β-Si3N4(0001) slab capped with 6.0 OH/nm² and 6.0 NH/nm², etch step (*N)2Si(OH)2 + H2O(g) → (*N)Si(OH)3 + *NH (H2O breaking the Si-N back bond; once the site has reacted with 1 H2O; the site also has a dative bond to *NH2), 1.50 nm² cell
functional: r²SCAN+rVV10
remark: includes the relief of any strain from the step before; other bonds change too; the surface is metastable, as it has a lower form; charges from the smooth valence density
total Bader charge Q of the gas-derived atoms in the adsorbed-product structure: -0.35 e

(101) surface of α-cristobalite SiO2 with a single-silanol density of 4.9 nm⁻², etch step (*O)3SnF + HF(g) → (*O)2SnF2···*OH (HF adding across the Sn-O back bond; Sn in place of the reacting Si atom), 1.63 nm² cell
functional: r²SCAN+rVV10
remark: the product has a lower form; charges from the smooth valence density
total Bader charge Q of the gas-derived atoms in the adsorbed-product structure: 0.00 e

bare m-HfO2(-111), reaction SiH3(NiPr2) → SiH3* + NiPr2* (dissociative adsorption), 1.31 nm² cell
functional: r²SCAN+rVV10
remark: charges from the smooth valence density
Q_Bader (gas-derived atoms, transition state): 0.17 e
Bader net charge of the atoms supplied by the gas, with the products adsorbed: 0.21 e